DFT results

Calculations on the (110) surface of fcc Cu (film 7.5 angstroms in thickness) with DFT (LDA) (remark: doubtful) yield a DOS within ~0.2 eV of E_F of 0.339 states/eV per atom.
With DFT-PBE, we obtain for the (001) surface of Pd (space group Fm-3m) (film 9.8 angstroms in thickness) a DOS within ~0.2 eV of E_F of 2.077 states/eV per atom.
Calculations on Ta2CAl (space group R-3m) with MS2 yield a DOS within ~0.2 eV of E_F of 0.641 states/eV per atom and an average electron speed at the Fermi level of 4.148 10⁵ m/s.
Calculations on PtNiSi2 (space group Pmn21) with revPBE yield a DOS within ~0.2 eV of E_F of 0.253 states/eV per atom.
Calculations on the (100) surface of RhCuAl4 (space group I422) (film 9.0 angstroms in thickness) with DFT-PBEsol yield a DOS within ~0.2 eV of E_F of 0.393 states/eV per atom.
With DFT-PBE, we obtain for the (100) surface of Cu2Sb-type MnAlGe (film 3.8 angstroms in thickness) a DOS within ~0.2 eV of E_F of 0.807 states/eV per atom, a spin polarization near the Fermi level of -43.95 % and a maximum site-projected spin moment of 2.866 μ_B.
With DFT-PBE, we obtain for the (010) surface of MnFeCo2 (space group Immm) (8.1 Å film) (remark: doubtful) a DOS within ~0.2 eV of E_F of 0.936 states/eV per atom.
Calculations on VSb2 (space group I4/mcm) with DFT-PBEsol yield a DOS within ~0.2 eV of E_F of 0.837 states/eV per atom.